DFT results

Calculations on ZnTi$_2$N in No. 166 with PET-OMat-S (machine-learned potential) yield a VRH shear modulus G of 81.93 GPa, a Hill Young's modulus E$_H$ of 201.3 GPa, an elastic constant C$_{11}$ of 267.3 GPa, an elastic constant C$_{12}$ of 54.25 GPa, an elastic constant C$_{13}$ of 67.21 GPa and an elastic constant C$_{33}$ of 205.9 GPa. Calculations on CsCl-type CsI with PBEsol yield a VRH shear modulus G of 7.89 GPa, a Hill Young's modulus E$_H$ of 19.62 GPa, an elastic constant C$_{11}$ of 24.81 GPa, an elastic constant C$_{12}$ of 6.70 GPa and an elastic constant C$_{44}$ of 7.20 GPa. In experiments on it, the shear modulus is 7.1 GPa (cubic, polycrystal, 293 K), the Young's modulus is 18 GPa (cubic, 293 K, polycrystal average from single-crystal data), the C11 is 24.5 GPa (CsCl type, single crystal, 298 K), the C12 is 6.61 GPa (CsCl type, single crystal, 298 K) and the C44 is 6.44 GPa (CsCl type, single crystal, 286 K, adiabatic). With PET-MAD-S 1.6 (machine-learned potential), we obtain for PtMgLiAs in No. 216 a VRH shear modulus G of 23.33 GPa, a Hill Young's modulus E$_H$ of 63.92 GPa, an elastic constant C$_{11}$ of 86.55 GPa, an elastic constant C$_{12}$ of 79.32 GPa, an elastic constant C$_{44}$ of 61.53 GPa and a ν$_H$ of 0.370. Calculations on FeFrF$_6$ in No. 166 with HSE03 yield a VRH shear modulus G of 4.75 GPa, a Hill Young's modulus E$_H$ of 12.53 GPa, an elastic constant C$_{11}$ of 19.93 GPa, an elastic constant C$_{12}$ of 8.52 GPa, an elastic constant C$_{13}$ of 5.53 GPa and an elastic constant C$_{33}$ of 24.17 GPa. Calculations on Tl$_2$AsBi in No. 122 with PET-OMAD-S (machine-learned potential) yield a VRH shear modulus G of 12.19 GPa, a Hill Young's modulus E$_H$ of 32.99 GPa, an elastic constant C$_{11}$ of 47.02 GPa, an elastic constant C$_{12}$ of 34.50 GPa, an elastic constant C$_{13}$ of 32.10 GPa and an elastic constant C$_{33}$ of 46.48 GPa. With PET-OMat-S (machine-learned potential), we obtain for AlV$_3$Nb$_2$ in No. 166 a VRH shear modulus G of 56.97 GPa, a Hill Young's modulus E$_H$ of 153.5 GPa, an elastic constant C$_{11}$ of 230.9 GPa, an elastic constant C$_{12}$ of 155.5 GPa, an elastic constant C$_{13}$ of 112.0 GPa and an elastic constant C$_{33}$ of 290.1 GPa. With PET-OMat-S (machine-learned potential), we obtain for CuSrBaAs$_2$ in No. 36 (remark: doubtful: it relaxed to a cell whose proportions differ from the given one's by over 8%) a VRH shear modulus G of 16.63 GPa, a Hill Young's modulus E$_H$ of 42.93 GPa, a ν$_H$ of 0.290, a longitudinal wave velocity of the polycrystalline aggregate of 3.387 km/s, a transverse sound velocity v$_t$ of the polycrystalline aggregate of 1.841 km/s and a θ$_D$ from the mean sound velocity of 197.5 K. With MACE-MPA-0 (machine-learned potential), we obtain for Zn$_2$MgSr in No. 38 a VRH shear modulus G of 13.58 GPa, a Hill Young's modulus E$_H$ of 35.16 GPa, a ν$_H$ of 0.295, a longitudinal wave velocity of the polycrystalline aggregate of 3.423 km/s, a transverse sound velocity v$_t$ of the polycrystalline aggregate of 1.846 km/s and a θ$_D$ from the mean sound velocity of 209.0 K. Calculations on Al4InNPAs3 in Cm with PBEsol yield a VRH shear modulus G of 42.22 GPa, a Hill Young's modulus E$_H$ of 108.2 GPa, a ν$_H$ of 0.282, an empirically estimated Vickers hardness of 6.375 GPa and a longitudinal wave velocity of the polycrystalline aggregate of 5.886 km/s. Calculations on Cu$_4$SrBaO$_6$ in No. 12 with HSE06 yield a VRH shear modulus G of 45.92 GPa, a Hill Young's modulus E$_H$ of 119.0 GPa, a formation energy referenced to the Cmmm phases of SrCu$_2$O$_3$ and BaCu$_2$O$_3$ of 9.405 meV atom⁻¹, a ν$_H$ of 0.296, a longitudinal wave velocity of the polycrystalline aggregate of 5.313 km/s and a transverse sound velocity v$_t$ of the polycrystalline aggregate of 2.860 km/s. Calculations on Ge$_3$SnO$_8$ in No. 12 with PET-OMAD-S (machine-learned potential) yield a VRH shear modulus G of 117.7 GPa, a Hill Young's modulus E$_H$ of 297.8 GPa, a ν$_H$ of 0.265, a longitudinal wave velocity of the polycrystalline aggregate of 7.596 km/s, a transverse sound velocity v$_t$ of the polycrystalline aggregate of 4.294 km/s and a θ$_D$ from the mean sound velocity of 658.4 K. Calculations on ScCd2 in P6/mmm with PET-OMAD-S (machine-learned potential) yield a VRH shear modulus G of 35.20 GPa, a Hill Young's modulus E$_H$ of 90.27 GPa, an elastic constant C$_{11}$ of 146.2 GPa, an elastic constant C$_{12}$ of 55.45 GPa, an elastic constant C$_{13}$ of 34.85 GPa and an elastic constant C$_{33}$ of 97.39 GPa. Calculations on LuSi$_2$NbO$_8$ in No. 119 with PET-OMat-S (machine-learned potential) yield a VRH shear modulus G of 94.71 GPa, a Hill Young's modulus E$_H$ of 245.2 GPa, an elastic constant C$_{11}$ of 366.4 GPa, an elastic constant C$_{12}$ of 56.43 GPa, an elastic constant C$_{13}$ of 131.2 GPa and an elastic constant C$_{33}$ of 450.1 GPa. Calculations on TiZrBa$_2$S$_6$ in No. 225 with MACE-MPA-0 (machine-learned potential) yield a VRH shear modulus G of 33.35 GPa, a Hill Young's modulus E$_H$ of 85.07 GPa, an elastic constant C$_{11}$ of 116.9 GPa, an elastic constant C$_{12}$ of 36.29 GPa, an elastic constant C$_{44}$ of 29.39 GPa and a ν$_H$ of 0.276. With PBEsol+D3(BJ), we obtain for BaRaCaSO6 in F-43m a VRH shear modulus G of 77.98 GPa, a Hill Young's modulus E$_H$ of 196.7 GPa, an elastic constant C$_{11}$ of 233.8 GPa, an elastic constant C$_{12}$ of 88.79 GPa and an elastic constant C$_{44}$ of 81.85 GPa. Calculations on AlGaInN$_3$ in No. 36 with PBEsol yield a VRH shear modulus G of 85.58 GPa, a Hill Young's modulus E$_H$ of 220.2 GPa, a ν$_H$ of 0.286, an empirically estimated Vickers hardness of 12.92 GPa and a longitudinal wave velocity of the polycrystalline aggregate of 7.077 km/s. With SevenNet-0 (machine-learned potential), we obtain for HfTiNi6 in Cmmm a VRH shear modulus G of 52.99 GPa, a Hill Young's modulus E$_H$ of 145.5 GPa, a ν$_H$ of 0.373, a longitudinal wave velocity of the polycrystalline aggregate of 5.191 km/s, a transverse sound velocity v$_t$ of the polycrystalline aggregate of 2.335 km/s and a θ$_D$ from the mean sound velocity of 339.2 K. With EAM (force field), we obtain for Co$_2$Mo in No. 227 a VRH shear modulus G of 70.09 GPa, a Hill Young's modulus E$_H$ of 185.7 GPa, an elastic constant C$_{11}$ of 247.9 GPa, an elastic constant C$_{12}$ of 140.2 GPa, an elastic constant C$_{44}$ of 83.63 GPa and a ν$_H$ of 0.324. Calculations on Hf2ZrNb6Mo3 in Cmmm with MACE-MPA-0 (machine-learned potential) yield a VRH shear modulus G of 31.87 GPa, a Hill Young's modulus E$_H$ of 89.95 GPa, a highest Γ-point phonon frequency of the simulation cell of 201.8 cm⁻¹, a formation energy referenced to the P4/mmm phases of HfNb$_2$Mo and ZrNb$_2$Mo of 0.565 meV atom⁻¹, a ν$_H$ of 0.411 and a longitudinal wave velocity of the polycrystalline aggregate of 4.660 km/s. Calculations on Tl$_2$SBr$_6$ in No. 225 with PET-OMAD-S (machine-learned potential) yield a VRH shear modulus G of 9.42 GPa, a Hill Young's modulus E$_H$ of 24.52 GPa, an elastic constant C$_{11}$ of 29.22 GPa, an elastic constant C$_{12}$ of 16.30 GPa, an elastic constant C$_{44}$ of 12.13 GPa and a highest Γ-point phonon frequency of the simulation cell of 302.1 cm⁻¹. Calculations on Ga$_4$NAs$_2$Sb in No. 121 with PBEsol yield a VRH shear modulus G of 46.06 GPa, a Hill Young's modulus E$_H$ of 116.1 GPa, an elastic constant C$_{11}$ of 124.4 GPa, an elastic constant C$_{12}$ of 58.14 GPa and an elastic constant C$_{13}$ of 61.13 GPa. With PBEsol, we obtain for Cd$_5$MgS$_4$TeSe in No. 8 a VRH shear modulus G of 15.74 GPa, a Hill Young's modulus E$_H$ of 43.05 GPa, a highest Γ-point phonon frequency of the simulation cell of 324.6 cm⁻¹, a formation energy referenced to the Cm phases of MgCd$_5$S$_4$Te$_2$ and MgCd$_5$S$_4$Se$_2$ of 4.200 meV atom⁻¹, a ν$_H$ of 0.367 and a longitudinal wave velocity of the polycrystalline aggregate of 3.941 km/s. With MACE-MPA-0 (machine-learned potential), we obtain for In$_2$Ag$_3$Ge in No. 191 a VRH shear modulus G of 15.84 GPa, a Hill Young's modulus E$_H$ of 43.06 GPa, an elastic constant C$_{11}$ of 86.08 GPa, an elastic constant C$_{12}$ of 48.18 GPa, an elastic constant C$_{13}$ of 33.61 GPa and an elastic constant C$_{33}$ of 65.28 GPa. With PET-MAD-S 1.6 (machine-learned potential), we obtain for Zn$_2$AuMg in No. 139 a VRH shear modulus G of 23.25 GPa, a Hill Young's modulus E$_H$ of 63.59 GPa, an elastic constant C$_{11}$ of 114.5 GPa, an elastic constant C$_{12}$ of 83.96 GPa, an elastic constant C$_{13}$ of 64.62 GPa and an elastic constant C$_{33}$ of 85.68 GPa.